RuNi6Zn (P4/mmm); PBEsol; DOS near EF (about ±0.4 eV): 1.396 states/eV per atom
La2Fe2SiGe3 (Pm); PBEsol; DOS near EF (about ±0.4 eV): 0.581 states/eV per atom; energy of mixing ΔE_mix (reference states: LaFeSi2 and LaFeGe2, both in space group P21/m): -28.62 meV atom⁻¹
tetragonal La4InTe3 (I4/mmm, tetragonal), Pb atom occupying an In lattice site, 1 out of 4; r2SCAN; DOS near EF (about ±0.4 eV): 0.464 states/eV per atom
ZrIr2In (P4/mmm), Ta substituting for Zr, 1 in 8; PBEsol; DOS near EF (about ±0.4 eV): 0.428 states/eV per atom
Si4GeSn3 (P3m1), neutral Ge-on-Si antisite (site 3 of 4), 32-atom cell; PBEsol; DOS near EF (about ±0.4 eV): 0.061 states/eV per atom
A15 niobium-tin, Sb atom occupying a Sn lattice site, 1 out of 8; r²SCAN+rVV10+SOC; DOS near EF (about ±0.4 eV): 1.068 states/eV per atom
4H-silver, substitutional Ga atom (site 2 of 2), with 25% gallium; HISS; DOS near EF (about ±0.4 eV): 0.213 states/eV per atom
LaNi4Cu (P-6m2), neutral Cu vacancy, 36-atom cell; r2SCAN; DOS near EF (about ±0.4 eV): 0.789 states/eV per atom; spin polarization around the Fermi energy: -45.24 %; maximum local spin moment: 0.369 Bohr magnetons
orthorhombic ScZnVO4 (Imma, orthorhombic), F atom occupying an O lattice site (next to 2 Sc, 1 V and 1 Zn), 1 out of 16; r2SCAN (remark: doubtful: the cells may differ in a second way, such as a distortion that only some of them made, so their differences needn't come from the stated change); DOS near EF (about ±0.4 eV): 0.192 states/eV per atom
orthorhombic Ti5Te (Cmmm, orthorhombic); r²SCAN+rVV10; DOS near EF (about ±0.4 eV): 1.138 states/eV per atom
monoclinic Cu2SnTe3 (Cm, monoclinic); N12; DOS near EF (about ±0.4 eV): 0.217 states/eV per atom
Ca3Pt2Rh2Ge4 (Immm), neutral Ca vacancy (12-fold site), 33-atom cell; PBEsol; DOS near EF (about ±0.4 eV): 0.407 states/eV per atom
orthorhombic Ba5TaN4F2 (Amm2, orthorhombic), neutral Ba vacancy (4-fold site), supercell size: 36 atoms; HSE06; DOS near EF (about ±0.4 eV): 0.113 states/eV per atom
MgZr4N5 (I4/m), C substituting for N (next to 2 Mg and 4 Zr), 1 in 15; r2SCAN; DOS near EF (about ±0.4 eV): 0.217 states/eV per atom
orthorhombic Cu2ZnSnO4 (Pmm2, orthorhombic), Al atom occupying a Zn lattice site, 1 out of 4; HSE06+D3(BJ) (remark: doubtful: the run may have ended in a false, metastable or unconverged electronic or spin state); DOS near EF (about ±0.4 eV): 0.069 states/eV per atom; spin polarization around the Fermi energy: -95.45 %
SmNi2Si2 (I4/mmm), neutral Si-on-Ni antisite, 25-atom cell; HSE06; DOS near EF (about ±0.4 eV): 0.388 states/eV per atom; spin polarization around the Fermi energy: 15.05 %; total spin moment ms of the cell: 29.92 Bohr magnetons; maximum local spin moment: 5.606 Bohr magnetons